Simulation summary

ZnLaCsTe3 (Cmcm) by derived from AMSET without the carriers' screening of phonons (r2SCAN's bands fitted to HSE06's, with spin-orbit coupling), and from the phonons' Boltzmann equation (r2SCAN+rVV10) => peak p-type ZT at 900 K with the lattice thermal conductivity scaled from 300 K 0.643